Simulation summary

Within RPBE, substitutional Fe in bcc W (remark: the same calculation in PBEsol missed its lab check) is found to have a one third of the trace of the isotropic elastic dipole tensor, Tr(P)/3 (positive if the defect expands the lattice) of -5.9 eV. Substitutional Mo in Ag in Fm-3m was studied in RPBE (remark: the same calculation in PBEsol missed its lab check), where its one third of the trace of the isotropic elastic dipole tensor, Tr(P)/3 (positive if the defect expands the lattice) equals -0.2 eV. Within HSE06, Na on In's site in zinc-blende InP in F-43m (in its lowest form at each charge) is found to have an elastic dipole P at charge -2, Fermi level at the valence band maximum, with Pij = P δij (positive for expansion of the host) of 3.2 eV. An Al interstitial defect in diamond-cubic Ge in Fd-3m (minimum-energy geometry along the jump path) was studied in HSE06 (remark: the same calculation in r2SCAN missed its lab check), where its elastic dipole P at charge +1, Fermi level at the valence band maximum, with Pij = P δij (positive for expansion of the host) equals 9.8 eV. A Zr interstitial defect in diamond cubic Si in Fd-3m (minimum-energy geometry along the jump path) was studied in r2SCAN (remark: this method missed its lab check), where its elastic dipole P at charge +1, Fermi level at the valence band maximum, with Pij = P δij (positive for expansion of the host) equals 9.8 eV. Within DD-r²SCAN, Pd on the Mg site in rock salt MgO (most stable geometry for each charge state) (remark: the supercell may bias an open shell's anisotropy; not checked against measurements) is found to have a one third of the trace of the isotropic elastic dipole tensor, Tr(P)/3, in the 0 charge state (positive if the defect expands the lattice) of 6.4 eV. Substitutional Ge in body-centered cubic Ta was studied in PBEsol (remark: this method missed its lab check), where its one third of the trace of the isotropic elastic dipole tensor, Tr(P)/3 (positive if the defect expands the lattice) equals -3.5 eV. Within HSE06, a vanadium interstitial defect in zinc blende SiGe (ordered alloy, at the energy minimum of the migration path) (remark: not checked against measurements) is found to have an elastic dipole P at charge +2, Fermi level at the valence band maximum, with Pij = P δij (positive for expansion of the host) of 5.8 eV. Sb on the Ti site in rock salt TiN in Fm-3m was studied in PBEsol (remark: not checked against measurements), where its one third of the trace of the isotropic elastic dipole tensor, Tr(P)/3 (positive if the defect expands the lattice) equals 15.9 eV. Within r2SCAN, substitutional Au in body-centered cubic Nb (remark: the same calculation in PBEsol missed its lab check) is found to have a one third of the trace of the isotropic elastic dipole tensor, Tr(P)/3 (positive if the defect expands the lattice) of -2.2 eV. A H interstitial defect in fcc Ir (minimum-energy geometry along the jump path) was studied in RPBE (remark: the same calculation in PBEsol missed its lab check), where its one third of the trace of the isotropic elastic dipole tensor, Tr(P)/3 (positive if the defect expands the lattice) equals 5.6 eV. O on N's site in BN in F-43m (in its lowest form at each charge) was studied in HSE06 (remark: not checked against measurements), where its elastic dipole P at charge +1, Fermi level at the valence band maximum, with Pij = P δij (positive for expansion of the host) equals 1.1 eV. Within r2SCAN, Ag on the Ru site in CsCl-type RuAl (remark: not checked against measurements) is found to have a one third of the trace of the isotropic elastic dipole tensor, Tr(P)/3 (positive if the defect expands the lattice) of 5.0 eV. A He interstitial defect in fcc Al (minimum-energy geometry along the jump path) was studied in PBEsol (remark: a rival form or path lies close; this method missed its lab check), where its one third of the trace of the isotropic elastic dipole tensor, Tr(P)/3 (positive if the defect expands the lattice) equals 6.8 eV. Within PBEsol, a La interstitial defect in zinc blende GaAs in F-43m (minimum-energy geometry along the jump path) (remark: the same calculation in r2SCAN missed its lab check) is found to have an elastic dipole P at charge +3, Fermi level at the valence band maximum, with Pij = P δij (positive for expansion of the host) of 20.2 eV. Substitutional Mn in body-centered cubic Mo was studied in RPBE (remark: a doubtful electronic state; the same calculation in PBEsol missed its lab check), where its one third of the trace of the isotropic elastic dipole tensor, Tr(P)/3 (positive if the defect expands the lattice) equals -3.9 eV.